DFT results

compound & symmetry & system & method & remark & γ_surf [J m⁻²] \\
\hline
rhombohedral MgPb₄S₂Se₃(112̄0) & R3m & d_slab = 6.2 Å & DFT-r2SCAN & doubtful: the cells may differ in a second way, such as a distortion that only some of them made, so their differences needn't come from the stated change & 0.51 \\
orthorhombic ZrMoGe(100) & Pnma & d_slab = 14.0 Å & PET-OMat-S (machine-learned potential) & - & 2.42 \\
orthorhombic TaW₃Mo₈(001) & Immm & d_slab = 4.7 Å & EAM (force field) & - & 2.35 \\
tetragonal Ca₃Ag₂(101) & P4/mbm & d_slab = 11.4 Å & DFT-r2SCAN & - & 0.74 \\
orthorhombic AgCuNiSn(100) & Ama2 & d_slab = 8.7 Å & SG4 & doubtful: it includes the strain energy of another functional's geometry & 1.18 \\
rhombohedral In₃Ga₂As₄Sb(112̄0) & R3m & d_slab = 4.2 Å & r2SCAN+rVV10 & - & 0.51 \\
orthorhombic ScZrZn₂(010) & Cmcm & d_slab = 4.7 Å & DFT-r2SCAN & - & 1.49 \\
monoclinic NbPt₆Ni₂(001) & C2/m & d_slab = 11.5 Å & DFT-HSE06 & doubtful: it includes the strain energy of another functional's geometry & 1.99 \\
monoclinic Pd₅Au(100) & C2/m & d_slab = 11.3 Å & DFT-r2SCAN & - & 1.43 \\
LaNi2BiSb & P4/nmm & (100) surface, 4.5 Å film & DFT-r2SCAN & - & 0.69 \\
NiB & Cmcm & (001) surface, 8.9 Å film & DFT-PBEsol & - & 2.82 \\
L12 Ag₃In(111) & - & d_slab = 9.6 Å & sX-LDA & doubtful: it includes the strain energy of another functional's geometry & 0.71 \\
monoclinic Co₂Ge₃O₈(110) & C2/m & d_slab = 14.7 Å & DFT-HSE06 & - & 1.14 \\
tetragonal Ti₂Ga₃(110) & P4/m & d_slab = 17.6 Å & DFT-r2SCAN & - & 2.11 \\
hexagonal ZrIrAs(101̄0) & P6̄2m & d_slab = 22.7 Å & DFT-PBEsol & - & 1.98 \\
tetragonal AuCuIn(001) & I4/mmm & d_slab = 13.6 Å & r2SCAN+SOC & doubtful: it includes the strain energy of another functional's geometry & 0.79 \\
orthorhombic CoGeTe(001) & Pbca & d_slab = 16.5 Å & HISS+SOC & doubtful: it includes the strain energy of another functional's geometry & 0.84 \\
HfW2RuO8 & Cmm2 & (010) surface, 3.4 Å film & PET-OMAD-S (machine-learned potential) & - & 0.99 \\
rhombohedral Ir(101̄1) & R3̄m & d_slab = 11.7 Å & DFT-r2SCAN & - & 2.63 \\
hexagonal RuRh₃(0001) & P6₃/mmc & d_slab = 8.6 Å & DFT (LDA) & doubtful: it includes the strain energy of another functional's geometry & 2.69 \\
hexagonal Zr₂V₃Ir(101̄0) & P6₃/mmc & d_slab = 4.4 Å & r2SCAN+SOC & doubtful: it includes the strain energy of another functional's geometry & 2.40 \\
orthorhombic ScGaAl(001) & Pnma & d_slab = 7.9 Å & PET-MAD-S 1.6 (machine-learned potential) & - & 1.38 \\
HfCu2 & P6/mmm & (11-20) surface, 12.7 Å film & DFT-r2SCAN & - & 2.15 \\
trigonal Sc₃HfSn₂C₂(112̄0) & P3m1 & d_slab = 6.7 Å & PET-MAD-S 1.6 (machine-learned potential) & - & 1.75 \\
monoclinic In₄GaPAs₄(010) & Cm & d_slab = 8.4 Å & MACE-MPA-0 (machine-learned potential) & - & 0.47 \\
trigonal In₃AlAs₂Sb₂(112̄0) & P3m1 & d_slab = 6.6 Å & DFT-PBEsol & - & 0.41 \\
trigonal NaIrS₂(101̄0) & P3̄m1 & d_slab = 6.3 Å & DFT-HSE06 & - & 0.93 \\
Zr3RuO & Cmcm & (110) surface, 9.4 Å film & DFT-r2SCAN & - & 1.96 \\
monoclinic Hf₂TiC₂(001) & C2/m & d_slab = 11.7 Å & r2SCAN+rVV10 & doubtful: it includes the strain energy of another functional's geometry & 2.41 \\
trigonal ZnIr₂Sn₂(101̄0) & P3̄m1 & d_slab = 11.3 Å & PET-MAD-S 1.6 (machine-learned potential) & - & 1.73 \\
orthorhombic Ti₄Ni₂P₃(010) & Amm2 & d_slab = 10.7 Å & r2SCAN+rVV10 & - & 2.51 \\
monoclinic Ta₂SnO₆(010) & C2/m & d_slab = 3.8 Å & mBEEF & doubtful: it includes the strain energy of another functional's geometry & 0.50 \\